DFT results

- In5PtBa (space group P4/mmm): HLE17 near-Fermi-level density of states (DOS, window half-width ≈ 0.4 eV) 0.402 states/eV per atom